Computed values

Q: What does r²SCAN give for a Ga atom (bonded to 4 O; 3.69 Å from the defect) at an O vacancy holding two H (charge 0; as two H on metals; the missing O was bonded to 2 Ga and 1 Zn; nearest metals Ga at 1.7 Å, Zn at 1.9 Å, Ga at 2.9 Å, Zn at 3.4 Å and Zn at 3.6 Å) in amorphous GaZnO_x (Ga/Zn = 1/5) (remark: not checked against measurements; a learned potential made the glass; includes a lasting rearrangement of the glass; with the core hole its sign may differ)?
A: The initial-state Ga 1s core-level shift (CLS) from the mean Ga binding energy in the defect-free film is 0.34 eV and the change in the atom's initial-state Ga 1s binding energy on introducing the defect is 0.19 eV.

Q: What does r2SCAN+rVV10//rev-vdW-DF2 give for the reaction Co(iPr-amd)* → Co(CH3CH(CH3)NC(CH3)NC(CH3)CH3)* + H* on Co/Si-terminated CoSi(100) (iPr-amd: N,N'-diisopropylacetamidinate) (remark: the same calculation in rev-vdW-DF2 missed its lab check; the energy of spin polarization is rev-vdW-DF2's; the barrier may be too low, as DFT didn't follow the whole path; the slab's lower magnetic state isn't used)?
A: The activation energy from the adsorbed reactant is 1.28 eV.

Q: What does HSE06 on r2SCAN geometries give for In$_2$O$_3$ in the Ia-3 structure with 3.12% substitution of In by Al (9.5×10²⁰ cm⁻³) (ordered array of neutral impurities, 6 nearest-neighbor O, pure host's r2SCAN lattice, local symmetry -3, spin-orbit coupling neglected) (remark: this method missed its lab check; another form is close in energy, and other methods may prefer it)?
A: The computed doping-induced change in the separation of the host-like conduction and valence band edges is -0.007 eV.

Q: What does transition-state theory on r2SCAN+rVV10 give for the etch step ClF3(g) → ClF2 (near the surface, with no covalent bond to it) + F (on 1 C), where the ClF2 is held as an anion (ClF3 breaking its Cl-F bond) on free sheet of graphene (A = 1.30 nm² per surface cell) (remark: not checked against measurements)?
A: The log10(rate/s⁻¹) per free site, from the gas at 1 Torr and 25 °C is 4.5, the log10(rate/s⁻¹) per free site, from the gas at 1 Torr and 250 °C is 3.9, the log10(rate/s⁻¹) per free site, from the gas at 1 Torr and 600 °C is 3.8, the log10(k/s⁻¹) from the start of the reaction path at 25 °C is 7.9, the log10(k/s⁻¹) from the start of the reaction path at 250 °C is 10.0 and the log10(k/s⁻¹) from the start of the reaction path at 600 °C is 11.1.

Task: estimate the HSE result for a near-interface hydrogen interstitial in SiO$_2$/4H-SiC(1$\bar{1}$00) (d = 1.8 Å from interface 1 into a-SiO$_2$, bonding: 1 O (q = +1), 1 O (q = -1)) (remark: one site in one model; the H stays a proton, with its electrons on the stack's own atoms; this method missed its lab check).
Answer: (0/-1) charge transition level above the a-SiO$_2$ VBM 3.81 eV and conduction band minimum of amorphous SiO$_2$ minus the (0/-1) charge transition level 3.66 eV

Task: estimate the TASK on r2SCAN geometries result for the antiphase boundary on (110) in SiC [F$\bar{4}$3m] (with in-plane displacement from the ideal configuration, normal strain ε$_⊥$ = −3%, including work against constant σ$_⊥$, fault repeat distance 28 Å) (remark: not checked against measurements; a shift away from the gap comes only from the repetition; not converged with the faults' spacing).
Answer: computed narrowing of the energy gap E$_g$ 0.921 eV, valence-band offset relative to the perfect crystal (positive when the edge is higher) 0.961 eV and conduction band offset relative to the perfect crystal (positive upward) 0.040 eV

Q: What does optB88-vdW//rev-vdW-DF2 give for SiBr$_4$* on Si-terminated NbSi$_2$(10$\bar{1}$2) (remark: the same calculation in rev-vdW-DF2 missed its lab check on binding energies)?
A: The harmonic Gibbs free energy of adsorption at 10 Pa and 200 °C is 0.65 eV, the harmonic Gibbs free energy of adsorption at 10 Pa and 300 °C is 0.90 eV and the harmonic Gibbs free energy of adsorption at 10 Pa and 400 °C is 1.15 eV.

Task: estimate the GGA-PBEsol result for a 5-atom Ir cluster on bare monoclinic HfO2(-111) (lowest form found, unreacted with the surface) (remark: the same calculation in r2SCAN+rVV10 missed its lab check).
Answer: E/atom above the bulk metal 2.57 eV and E$_{bind}$ per atom, free-atom reference (positive = stable) 5.80 eV

Task: estimate the HSE result for N on O's site in amorphous In-Ga-Zn oxide (In:Ga:Zn = 2:3:1) (at an O site originally bonded to Ga at 1.91 Å, Zn at 1.95 Å, Zn at 1.98 Å, In at 2.20 Å) (remark: a learned potential made the glass; not checked against measurements, and a related check on crystals missed; a single hole may be bound too weakly; one site in one model).
Answer: (-/0) CTL below the CBM 1.47 eV and (-/0) CTL above the VBM 1.27 eV

Task: estimate the LAK on r2SCAN geometries result for a Ga atom (neighbours O at 1.89, 1.93, 1.94, 1.99 and 2.06 Å; nearest metal Zn at 2.69 Å; 3.8 Å from the defect) at an O vacancy (charge +1; the missing O was bonded to 3 Ga; nearest metals Ga at 1.6 Å, Ga at 1.7 Å, Ga at 2.6 Å, Ga at 3.3 Å and Ga at 3.4 Å) in amorphous GaZnO_x (Ga/Zn = 5/1) (remark: not checked against measurements; a learned potential made the glass; the structure isn't a minimum in HSE06; the isotropic part lacks core polarization; this form is never the stable one in HSE06).
Answer: Fermi contact term of the ⁶⁹Ga nucleus -13.9 MHz, smallest-magnitude principal component of the ⁶⁹Ga HFC tensor -13.5 MHz, intermediate-magnitude principal value of the ⁶⁹Ga hyperfine tensor -14.0 MHz and ⁶⁹Ga hyperfine tensor eigenvalue of greatest magnitude -14.3 MHz

Task: estimate the r2SCAN + Boltzmann transport result for hcp Ru(10-10) with a flat, clean surface (cut with its top layer 1.56 Å above the next, primitive surface cell) (remark: this method missed its lab check).
Answer: diffusivity of surface scattering, 1 - p (0 if perfectly specular) 0.300, excess resistivity × film thickness per surface, thick-film limit, mean over current directions 2.03 μΩ cm nm, resistivity increase due to surface scattering times film thickness, per surface, for thick films carrying current along [1$\bar{2}$10] 2.45 μΩ cm nm, resistivity increase due to surface scattering times film thickness, per surface, for thick films carrying current along [0001] 1.61 μΩ cm nm, surface diffuseness 1 − p of the unrelaxed structure (0 = fully specular) 0.267 and surface-scattering contribution to the resistivity–thickness product per surface, thick-film limit, for fully diffuse scattering (p = 0) 6.76 μΩ cm nm

Task: estimate the r2SCAN on HSE06 geometries result for the point defect V$_\text{Ge}$ in alpha-quartz GeO$_2$ (charge -1, spin 1/2, about C1 symmetry, nucleus: Ge with 4 O at 1.74 to 1.77 Å, 1.77 Å from the atom with the most spin) (remark: this charge is never the stable one).
Answer: ⁷³Ge NQCC (eQV_zz/h) 7.56 MHz and site spin magnetisation (Voronoi-cell integration) -0.009 electrons

Task: estimate the rev-vdW-DF2 result for the band of the bend of OH bonded to two Al (the highest in wavenumber of 3 such; 4 modes per cell) at the reacting site after the step O-H* + MoF6 → O-MoF5* + HF on hydroxylated α-Al2O3(0001), with 15.3 bridging OH per nm² (1.4 nm² cell) (remark: such values missed their lab check in r2SCAN+rVV10; the product may have lower forms).
Answer: intensity-weighted band centre (harmonic) 947 cm^-1

Q: What does transition-state theory on ωB97M-V//PBE0-D3(BJ) give for the gas-phase reaction Ge(NEt2)4 + NH3 → Ge(NH2)(NEt2)3 + HNEt2 (remark: not checked against measurements; the barrier from the reactants' complex may be much higher)?
A: The log10 of the reaction frequency per molecule (s⁻¹) in 100 Pa of co-reactant at 200 °C is -14.9, the log10 of the reaction frequency per molecule (s⁻¹) in 100 Pa of co-reactant at 300 °C is -12.0 and the log10 of the reaction frequency per molecule (s⁻¹) in 100 Pa of co-reactant at 400 °C is -9.9.

Q: What does B2GP-PLYP-D3(BJ)//ωB97X-D3(BJ) give for the gas-phase dissociation AlMe(SiH3) → AlMe + SiH3 (remark: not checked against measurements)?
A: The ΔE$_{diss}$(0 K) is 1.46 eV.

Task: estimate the HSE result for a Si atom (bonded to 1 H at 1.48 Å and 4 O at 1.69 to 1.81 Å; bonded to the added H; 2.6 Å into the amorphous SiO2 from the interface) at interstitial H (charge -1; 3.8 Å into the amorphous SiO2 from the interface) in a stack of Si(001)–SiO$_2$ interface model 2 (remark: one small model of the interface).
Answer: ground-state IAO charge of Si 1.52 e